Simulation summary

r²SCAN run on Ni at the Σ9 (114)[1-10] symmetric tilt grain boundary in fcc Rh, substituting on the most compressed Rh site, one solute atom per 1.23 nm² (remark: this method missed its lab check) finished: segregation energy from a substitutional site in bulk Rh (negative if bound) = -0.21 eV